| formula | system | functional | remark | result |
|---|---|---|---|---|
| wurtzite AlN alloyed with Be and Si at 16.7% and 16.7% of the cation sites, respectively | zero stress, one Al<sub>32</sub>Be<sub>8</sub>Si<sub>8</sub>N<sub>48</sub> special quasirandom structure (SQS) | r²SCAN+rVV10 | - | Bader charge of Al (average) 2.50 e; Bader charge of Be (average) 1.73 e; Bader charge of Si (average) 3.16 e; Bader charge of N (average) -2.48 e |
| P42/nmc tetragonal HfO<sub>2</sub>, Al on 6.25% of cation sites, compensating O vacancies on 1.56% of O sites | on a (111) polar-phase template at +1% epitaxial strain, in its own energetically favored orientation, one Hf<sub>30</sub>Al<sub>2</sub>O<sub>63</sub> quasirandom configuration | r²SCAN+rVV10 | the tetragonal cell is distorted, and is tetragonal only on average | Bader charge of Al (average) 2.58 e; Bader charge of Hf (average) 2.73 e; Bader charge of O (average) -1.38 e |
| Al<sub>0.83</sub>Sc<sub>0.17</sub>N, layered hexagonal, buckling suppressed by constraint, In dopant on 8.33% of cation sites | zero stress, one Al<sub>36</sub>Sc<sub>8</sub>In<sub>4</sub>N<sub>48</sub> special quasirandom structure (SQS) | r²SCAN+rVV10 | - | Bader charge of Al (average) 2.51 e; Bader charge of In (average) 1.63 e; Bader charge of Sc (average) 1.89 e; Bader charge of N (average) -2.34 e |
| layered hexagonal AlN alloyed with Mg and V (4.17% and 2.08% of the cation sublattice, respectively), flat layers imposed | zero stress, one Al<sub>45</sub>Mg<sub>2</sub>VN<sub>48</sub> special quasirandom structure (SQS) | r²SCAN+rVV10 | - | Bader charge of Al (average) 2.53 e; Bader charge of Mg (average) 1.71 e; Bader charge of V (average) 2.03 e; Bader charge of N (average) -2.48 e |
| wurtzite-structure AlN | (0001) film, equibiaxial strain 0% (tensile positive) | r²SCAN+rVV10 | - | Bader charge of Al (average) 2.50 e; Bader charge of N (average) -2.50 e |
| w-Al<sub>0.67</sub>Sc<sub>0.33</sub>N:Ga with Ga at 8.33% of cation sites | (0001) layer biaxially strained by -1%, one Al<sub>28</sub>Sc<sub>16</sub>Ga<sub>4</sub>N<sub>48</sub> quasirandom cell, no configurational averaging | r²SCAN+rVV10 | - | Bader charge of Al (average) 2.49 e; Bader charge of Sc (average) 1.88 e; Bader charge of Ga (average) 1.63 e; Bader charge of N (average) -2.22 e |
| wurtzite AlN alloyed with Mg and Ti at 8.33% and 8.33% of the cation sites, respectively | (0001) layer biaxially strained by +3%, one Al<sub>40</sub>Mg<sub>4</sub>Ti<sub>4</sub>N<sub>48</sub> quasirandom cell, no configurational averaging | r²SCAN+rVV10 | - | Bader charge of Al (average) 2.50 e; Bader charge of Mg (average) 1.70 e; Bader charge of Ti (average) 2.06 e; Bader charge of N (average) -2.39 e |
| cation-deficient wurtzite Al<sub>0.75</sub>Sc<sub>0.25</sub>N with 2.08% of cation sites vacant to compensate Hf on 6.25% of cation sites | zero stress, one Al<sub>32</sub>Sc<sub>12</sub>Hf<sub>3</sub>N<sub>48</sub> special quasirandom structure (SQS) | r²SCAN+rVV10 | - | Bader charge of Al (average) 2.50 e; Bader charge of Sc (average) 1.89 e; Bader charge of Hf (average) 2.36 e; Bader charge of N (average) -2.28 e |